MACE-MPA-0 (machine-learned potential) predicts that monoclinic HfSnSi₂O₈ (space group Pm) (remark: without LO-TO splitting) has a maximum zone-center phonon frequency (no LO-TO splitting) of 853 1/cm.
DFT-PBEsol gives hexagonal LuH₂Cl (space group P6/mmm) a Voigt–Reuss–Hill shear modulus of 28.46 GPa, an E_VRH of 74.76 GPa, a C11 of 133.7 GPa, a C12 of 40.20 GPa, a C13 of -0.86 GPa and a C33 of 268.6 GPa.
EAM (force field) gives monoclinic Mo₂W (space group C2/m) (under +5.4% shear between [010] and [001]) a strain energy of 20.05 meV per atom and a shear stress σs of 7.440 GPa.
DFT-PBE predicts that rhombohedral AlInSbAs (space group R3m) (at the lattice parameters of InGaSbAs) has a lowest optical phonon frequency at Γ (imaginary shown as negative) of 47.07 1/cm.